PBE0-D3(BJ)//ωB97X-D3(BJ) predicts that SiH2N⁻ formation from gas-phase SiH2=NH by electron attachment with loss of a neutral hydrogen atom (parent molecule: silanimine) (remark: not checked against measurements) has a thermodynamic threshold (T = 0 K) of 2.89 eV.
transition-state theory on HSE06-D3(BJ)//r2SCAN+rVV10 with a ωB97M-V cluster correction gives the etch step (*O)3SiBr + HF(g) → (*O)2SiBrF + *OH (HF breaking the Si-O back bond) on α-cristobalite SiO2(101) slab terminated by 4.9 single Si–OH groups per nm² of surface (in-plane cell area of 1.63 nm²) (remark: r2SCAN+rVV10 missed its lab check on barriers) a log10 of the forward rate per vacant site (s⁻¹) from the gas at a reactant partial pressure of 1 Torr and 25 °C of -15.5, a log10 of the forward rate per vacant site (s⁻¹) from the gas at a reactant partial pressure of 1 Torr and 250 °C of -7.9, a log10 of the forward rate per vacant site (s⁻¹) from the gas at a reactant partial pressure of 1 Torr and 600 °C of -3.8, a log10 of the forward rate constant (s⁻¹) at 25 °C, starting from the adsorbed reactant of -14.5, a log10 of the forward rate constant (s⁻¹) at 250 °C, starting from the adsorbed reactant of -3.0 and a log10 of the forward rate constant (s⁻¹) at 600 °C, starting from the adsorbed reactant of 3.0.
r2SCAN on r2SCAN+rVV10 geometries gives a Cl atom (bonded to Si of the surface) of reacted MoOCl4 (split into Cl3MoO (on Ni and Si) and Cl (on Si)) on bare NiSi(010), in the setting Pnma, whose b is the shortest axis (coverage 0.89 per nm²) (remark: the thin slab distorts; the surface is metastable, as it has a lower form; other products may be lower) a ground-state Bader charge of Cl of -0.74 e, a Bader atomic charge q(Cl) in the core-hole final state, hole charge counted of -0.07 e and a ΔN_Bader of the adsorbate (core-hole state minus ground state, overestimates charge transfer) of 0.48.
DFT-HSE06 gives interstitial Si in diamond cubic Si in Fd-3m (charge -1, spin 1/2, about C2v symmetry, nucleus: Si with 4 Si at 2.35 to 2.36 Å, 5.99 Å from the atom with the most spin, mean of 4 alike) (remark: probably depends on the cell's size; sensitive to the k-mesh) an integrated spin magnetization in the atom's Voronoi volume of 0.001 electrons and a l = 0 projected spin population in the atom's PAW sphere of 0.001 electrons.
rev-vdW-DF2 gives the cyclo[CH2CH2CH2CH2CH2] surface species on ruthenium (0001) a longest C–C bond in the adsorbed species of 1.54 Å.
ωB97M-V//ωB97X-D3(BJ) gives gaseous SnH2(vinyl)⁻ (anion of: dihydrido(vinyl)tin) a lowest-energy spin multiplicity of 1.
r2SCAN+rVV10//rev-vdW-DF2 predicts that the surface reaction SiHN(C(CH3)(NCH3))(CH3)(ads) → Me-amd(ads) + SiH(ads) on Ir(111) (Me-amd: N,N'-dimethylacetamidinate) (remark: the same calculation in rev-vdW-DF2 missed its lab check) has a forward activation barrier from the adsorbed reactant of 0.26 eV.
r2SCAN+rVV10 gives the reaction O-H* + RuCpEt(CO)2 → O-RuEt(CO)2* + CpH (RuCpEt(CO)2 = dicarbonyl(cyclopentadienyl)(ethyl)ruthenium) on non-crystalline Al2O3 with 7.2 surface OH groups per square nanometer (supercell area of 1.11 nm²) (remark: one patch of a glass that a learned potential made; the slab has a lower form) a partial charge of the reacting H atom at the transition state from Bader analysis of 0.44 e and a partial charge of the reacting Ru atom at the transition state from Bader analysis of 0.99 e.
r2SCAN with HSE06 band edges predicts that Y_{Sc} in ScAl7N8 in No. 8 (alloy with ordered site occupancies, growth conditions best suited to forming the defect, μ_Y − μ_Y(elemental) = -2.89 eV, μ_Sc − μ_Sc(elemental) = -3.33 eV) (remark: the host itself is unstable; the chemical potentials are unsure; not checked against measurements) has a defect formation energy ΔHD,q (q = 0, EF = EV) of 1.06 eV, a defect formation energy ΔHD,q (q = -1, EF = EV) of 6.63 eV, a defect formation energy ΔHD,q (q = -2, EF = EV) of 12.46 eV and a formation energy (EF = Eg/2) of 1.06 eV.
harmonic transition-state theory on optB88-vdW//rev-vdW-DF2 predicts that the decomposition of chemisorbed or physisorbed AlBr2I to surface-bound AlBrI and Br on Al/Sc-terminated Al3Sc(111) (remark: the same calculation in rev-vdW-DF2 missed its lab check on barriers) has a log10 of the forward rate coefficient in s⁻¹ at 200 °C of 10.4, a log10 of the forward rate coefficient in s⁻¹ at 300 °C of 10.8, a log10 of the forward rate coefficient in s⁻¹ at 400 °C of 11.0, a base-10 logarithm of the per-site reverse rate constant in s⁻¹ at 300 °C and unit coverages of 10.0 and a log10 of the reactive sticking probability at 300 °C of 0.0.
RPBE ΔSCF on r2SCAN+rVV10 geometries predicts that a surface Ru atom (bonded to 6 Al and 4 Ru, and to F of the adsorbate; level with the adsorbate-free surface's top heavy atom) beside reacted CF (split into C (on Al and Ru) and F (on Al and Ru)) on bare RuAl (110) substrate (adsorbed at a surface density of 1.00 × 10¹⁴ per cm²) (remark: its lab check passed, but had no case like this; other products may be lower) has a Ru 3d5/2 core-level shift with respect to the substrate line of -0.16 eV.
ωB97M-V/SMD//B3LYP-D4 gives aqueous Si-H on the dimer of a nine-atom cage cut from Si(100) and capped with H (prior to attack on the bond marked by the dash) a Wiberg bond order between the central Si and the leaving H of 0.96, an IAO-derived charge of the silicon center of 0.04 e, a partial charge on the leaving hydrogen from intrinsic atomic orbital analysis of -0.08 e, a HOMO eigenvalue of -8.945 eV and an energy of the lowest unoccupied molecular orbital (which may be diffuse) of 0.280 eV.
DFT-r2SCAN gives a Ga atom (bonded to 4 O; 2.73 Å from the defect) at an O vacancy holding one H (charge +1; as H on metal; the missing O was bonded to 3 In and 1 Ga; nearest metals In at 1.9 Å, In at 2.2 Å, In at 2.6 Å, Ga at 2.7 Å and In at 3.8 Å) in amorphous In-Ga-Zn-O (In:Ga:Zn = 3:2:1) (remark: such values missed their lab check; a learned potential made the glass; the sign means little, as η is near 1) a ⁷¹Ga C_Q of -24.9 MHz and an asymmetry parameter of the nuclear quadrupole interaction of 0.94.
DFT-r2SCAN predicts that a Zn atom (bonded to 4 O; 3.82 Å from the defect) at an O vacancy (charge +2; the missing O was bonded to 1 In, 1 Ga and 1 Zn; nearest metals Zn at 2.0 Å, Ga at 2.3 Å, In at 2.5 Å, Ga at 3.1 Å and Ga at 3.3 Å) in amorphous InGaZnO4 (remark: such values missed their lab check; a learned potential made the glass) has a ⁶⁷Zn quadrupolar coupling constant C_Q of -10.3 MHz and an asymmetry parameter of the nuclear quadrupole interaction of 0.76.
HSE06 on r2SCAN geometries predicts that an O atom (bonded to 2 In, 1 Ga and 1 Zn; 3.42 Å from the defect) at an O vacancy holding one H (charge +1; as H on metal; the missing O was bonded to 1 In and 3 Zn; nearest metals Zn at 2.0 Å, Zn at 2.1 Å, Zn at 2.4 Å, In at 2.5 Å and In at 3.0 Å) in amorphous In-Ga-Zn-O (In:Ga:Zn = 3:1:1) (remark: such values missed their lab check; a learned potential made the glass) has a C_Q (e²qQ/h) of ¹⁷O of 2.51 MHz.
RPBE ΔSCF on r2SCAN+rVV10 geometries predicts that an O atom (bonded to C and Si; one of 3 alike) of gaseous tris(tert-butoxy)(hydroxy)silane (Si(OH)(OtBu)3) (isolated molecule) has an O 1s core ionization energy (vacuum-level reference, calibrated using one measured peak) of 536.99 eV and an oxygen 1s core-electron binding energy shift (ΔCEBE) from O bonded to 2 H in gaseous H2O of -2.91 eV.